Within RPBE//rev-vdW-DF2, IrH(PF₃)₄* → Ir(PF₃)₄* + H* on Ir(111) precovered with 3.7 N/nm² (supercell area of 1.61 nm²) (remark: an adsorbed state may be short-lived; the barrier may be too low, as DFT didn't follow the whole path; the reactant is unbound in this method, so this means little) is found to have an activation energy (Ea) relative to the adsorbed reactant state of 1.21 eV.
the reaction (Cp)* → CHCHCHCHCH* on Co/Si-terminated CoSi2(110) was studied in optB88-vdW//rev-vdW-DF2 (remark: the same calculation in rev-vdW-DF2 missed its lab check), where its activation energy (Ea) relative to the adsorbed reactant state equals 0.94 eV.
the reaction CHCHCCH* → CHCCHC* + H* on Rh(100) was studied in r²SCAN+rVV10//rev-vdW-DF2 (remark: the same calculation in rev-vdW-DF2 missed its lab check), where its activation energy (Ea) relative to the adsorbed reactant state equals 0.67 eV.
the reaction Ru(dmbd)(CO)3* → Ru(CH3C(CH2)C(CH2)CH2)(CO)3* + H* on Ru(10-15) precovered with 5.9 O per nm² (1.69 nm² cell, dmbd: 2,3-dimethylbutadiene) was studied in r²SCAN+rVV10//rev-vdW-DF2 (remark: the same calculation in rev-vdW-DF2 missed its lab check on clean surfaces' barriers; the barrier may be too high, as the path starts above the reactants' lowest state; the layer rearranges into a higher form than its reference, and a lower one may exist; the search may have missed a lower arrangement of the layer), where its activation energy (Ea) relative to the adsorbed reactant state equals 1.23 eV and its saddle-point energy with respect to the gaseous reactant equals -2.61 eV.
Within RPBE//rev-vdW-DF2, Hf(HBr)(NH₂)Br₃* → Hf(NH₂)Br₃* + HBr* on Hf/N-terminated HfN(100) (remark: freeing the products takes more than this barrier; a reactant or product has no intact minimum; the top lies below the separated reactants or products) is found to have an activation energy (Ea) relative to the adsorbed reactant state of -0.01 eV.
H₂_ad → 2 H_ad on Mo(321) with a preadsorbed Cl layer of 7.2 atoms nm⁻² (supercell area of 1.11 nm²) was studied in rev-vdW-DF2 (remark: this method missed its lab check on clean surfaces' barriers), where its activation energy (Ea) relative to the adsorbed reactant state equals 0.08 eV, its reverse barrier referenced to the products adsorbed separately equals 1.06 eV, its saddle-point energy with respect to the gaseous reactant equals -0.15 eV and its ETS(covered) − ETS(clean), both relative to the gas phase equals 0.25 eV.
Within r²SCAN+rVV10//rev-vdW-DF2, the reaction Ir(CH3C(O)CHC(CH2)O)(acac)* → Ir(acac)* + CH3C(O)CHC(CH2)O* on Al/Ir-terminated IrAl(110) (acac: acetylacetonate) (remark: the same calculation in rev-vdW-DF2 missed its lab check) is found to have an activation energy (Ea) relative to the adsorbed reactant state of 0.77 eV.
Within RPBE//rev-vdW-DF2, the reaction Si2Cl6* → 2 SiCl3* on Si-terminated tetragonal MoSi2(112) precovered with 2.4 (CH3)3CN per nm² (1.65 nm² cell) (remark: only an estimate, as no saddle converged; the reactant is unbound in this method, so this means little) is found to have an activation energy (Ea) relative to the adsorbed reactant state of 2.33 eV.
the reaction Ru(chd)(CO)3* → Ru(chd)(CO)2* + CO* on Al-terminated RuAl(100) precovered with 22.3 Ru per nm² (1.61 nm² cell, chd: 1,3-cyclohexadiene) was studied in RPBE//rev-vdW-DF2 (remark: the surface itself rearranges; may include the slab's own magnetism; the layer rearranges into a higher form than its reference, and a lower one may exist; an adsorbate's ring lies on the surface, and has nearly left its metal; it may split as it lands; the barrier may be too high, as the path starts above the reactants' lowest state; the search may have missed a lower arrangement of the layer), where its activation energy (Ea) relative to the adsorbed reactant state equals 0.22 eV.
the reaction Al(N(CH3)2)(EtCp)* → Al(N(CH3)2)* + (EtCp)* on Al-terminated Ni2Al3(10-11) was studied in RPBE//rev-vdW-DF2, where its activation energy (Ea) relative to the adsorbed reactant state equals 0.57 eV.
Within RPBE//rev-vdW-DF2, the Si-transfer step from adsorbed SiCH₃ to the Pt(111) surface, SiCH₃* → CH₃* + Si* is found to have an activation energy (Ea) relative to the adsorbed reactant state of 1.82 eV.
Within rev-vdW-DF2, the reaction Cu(hfac)(cod)* → Cu(cyclo[CCH2CH2CHCHCH2CH2CH])(hfac)* + H* on Al/Cu-terminated θ-CuAl2(101) (cod: 1,5-cyclooctadiene, hfac: hexafluoroacetylacetonate) (remark: this method missed its lab check; the surface itself rearranges; it probably has a faster way to split) is found to have an activation energy (Ea) relative to the adsorbed reactant state of 1.53 eV and a saddle-point energy with respect to the gaseous reactant of -0.90 eV.
Within r²SCAN+rVV10//rev-vdW-DF2, the reaction HI* → H* + I* on Si-terminated MnP-type RhSi(011) (axes b < a < c) precovered with 8.8 I per nm² (supercell area of 1.58 nm²) (remark: the same calculation in rev-vdW-DF2 missed its lab check on clean surfaces' barriers; the barrier may be too high, as the path starts above the reactants' lowest state; the barrier may be too low, as DFT didn't follow the whole path) is found to have an activation energy (Ea) relative to the adsorbed reactant state of 1.24 eV and a saddle-point energy with respect to the gaseous reactant of 0.90 eV.